Simulation summary

At the r2SCAN+rVV10 level, orthorhombic Ca2CdO3 [Immm] shows a D_calc of 4.99 g/cc, a signed distance to the hull of all other phases (positive above) of -1 meV/atom and a cohesive energy of the solid of 5.02 eV per atom.
At the r2SCAN level, BaAl2C2 [I4/mcm] shows a D_calc of 3.71 g/cc, a signed distance to the hull of all other phases (positive above) of 185 meV/atom and a cohesive energy of the solid of 4.93 eV per atom.
According to r2SCAN, interstitial O in Ti2Ge [I4/mmm] has a binding energy for single-O insertion of 4.80 eV, a lattice volume expansion due to a single oxygen interstitial of 4.3 Å³ and a net cell magnetic moment change ΔM for one added O atom of 3.37 μB.
At the HSE06 level, monoclinic La2FeInO6 [P21/c] shows an enthalpy of formation of -2.64 eV per atom.
According to r2SCAN, a (010) slab of monoclinic Si3O3N2 [Cc] has an IP of 6.64 eV.
At the r2SCAN level, a neutral oxygen vacancy in orthorhombic Ba2RuO3 [Immm] shows a change in total supercell magnetisation on introducing a vacancy of 0.00 μB.
At the r2SCAN+rVV10 level, tetragonal Ti3Cu2ZnAl6 [P4/mmm] shows a D_calc of 4.74 g/cc, a signed distance to the hull of all other phases (positive above) of -6 meV/atom, a cohesive energy of the solid of 4.35 eV per atom and a total DOS at the Fermi energy of 0.41 per eV per atom.
At the r2SCAN level, Cs6Cu12ScTi2Mo2ReTe8Se12S4 [C2] shows an enthalpy of formation of -0.72 eV per atom.
According to PBEsol against the same mixture relaxed again, orthorhombic Hf5Ti2N8 [Immm] (compare: mixture) has a PBEsol decomposition energy ΔE_decomp (compound minus competing-phase mixture) of 23 meV/atom.
At the r2SCAN level, tetragonal La2AuSb4 [P-4m2] shows a net spin moment of 0.00 Bohr magnetons per atom.
According to r2SCAN, NaCuO2 [C2/m] has a shear modulus of 37 GPa and a modulus of elasticity of 96 GPa.
At the HSE06 level, triclinic Cs16Li16Co7BO32 [P1] (remark: the magnetic order is undecided) shows a net spin moment of 0.08 Bohr magnetons per atom.
At the r2SCAN+rVV10 level, ZnTiN2 [P3m1] shows a volume of 10.5 Å3/atom.
According to r2SCAN+rVV10, the (0001) surface of Ge2TeSe [R3m] has an E_surf of 0.16 J/m^2.
According to r2SCAN+rVV10, RbY7Te20 [Cmcm] has a D_calc of 6.04 g/cc, a cohesive energy of the solid of 4.05 eV per atom and a total DOS at the Fermi energy of 0.043 per eV per atom.
According to r2SCAN, a (01-12) slab of rhombohedral Ti5Ge4N3 [R-3m] has an E_surf of 1.13 J/m^2.
According to r2SCAN+rVV10, a (110) slab of tetragonal HgGa2S4 [I-4] (remark: a learned potential puts a cut that couldn't be used 0.12 J/m² lower) has an ionization potential (semilocal DFT) of 7.14 eV and a χ (semilocal DFT) of 4.98 eV.
At the r2SCAN+U level, WAs2O7 [C2] shows a first-step weight loss due to O2 release of 3.6 %.
At the r2SCAN level, a (001) slab of tetragonal V2FePd3 [P4/mmm] shows an E_surf of 1.57 J/m^2.
According to r2SCAN, tetragonal V3W11Mo2SnAs [I4mm] has an enthalpy of formation of -0.04 eV per atom.
At the r2SCANh level, monoclinic K15AgN16O16F32 [Cm] shows a theoretical E_gap of 2.96 eV.
At the r2SCAN level, hexagonal TiPd3 [P63/mmc] shows an enthalpy of formation of -0.64 eV per atom.
According to r2SCAN+rVV10, a (001) slab of tetragonal MgHg2CdTe4 [I-42m] has an IP of 5.63 eV.
According to r2SCAN, trigonal BiIr2O6 [P-31m] has a shear modulus of 59 GPa and a modulus of elasticity of 156 GPa.
At the r2SCAN+rVV10 level, trigonal In7AlAs8 [P3m1] shows an enthalpy of formation of -0.38 eV per atom.
According to r2SCAN, cubic Sr3SnSe4 [I-43m] has a net spin moment of 0.00 Bohr magnetons per atom.
According to HSE06, monoclinic Ag16In7Ga8MoTe16Se16 [P2] has a theoretical E_gap of 0.61 eV.
At the r2SCAN+U level, triclinic Ag6Mn5AuF36 [P-1] shows a net spin moment of 0.21 Bohr magnetons per atom.
At the r2SCAN level, the (101) surface of Ba2AcAlO5 [I4/mcm] shows an IP of 4.45 eV.
According to the study of doping limits (r2SCAN+rVV10, against HSE06's band edges), tetragonal InN [P42/mnm] has an E_C − E_F at the n-type doping limit of -2.72 eV and a p-type Fermi-level pinning energy above the valence-band maximum of 0.21 eV.
According to HSE06, orthorhombic LiNiVO4 [Imma] has a theoretical E_gap of 4.02 eV.
At the r2SCAN level, monoclinic InSbO4 [P21/c] shows an enthalpy of formation of -1.72 eV per atom.